DFT results

## Fm-3m YSe(100)/F-43m InSb(100)
r²SCAN+rVV10 results
remark: this method failed a lab check: work of separation
interfacial work of separation: 0.92 J/m2

## interface of In0.375Al0.1875Ga0.4375As with Al0.4375Ga0.5625As0.4375Sb0.5625 on a (001) InP substrate
HSE06 + spin-orbit coupling results
CBO (Al0.4375Ga0.5625As0.4375Sb0.5625 − In0.375Al0.1875Ga0.4375As): 0.668 eV
VBO (In0.375Al0.1875Ga0.4375As − Al0.4375Ga0.5625As0.4375Sb0.5625): -0.311 eV
calculated band gap Eg of In0.375Al0.1875Ga0.4375As: 0.926 eV
calculated band gap Eg of Al0.4375Ga0.5625As0.4375Sb0.5625: 1.284 eV

## BeTe(001) covered by NbO
r²SCAN with HSE06 band edges results
remark: this method failed its lab check
n-type Schottky barrier height: 2.05 eV
p-type Schottky barrier height: 0.36 eV

## P6/mmm AlB2(0001) on P21 Te2O5(001)
r²SCAN+rVV10 results
shortest interfacial contact distance: 1.77 angstrom
interfacial dipole shift: -1.07 eV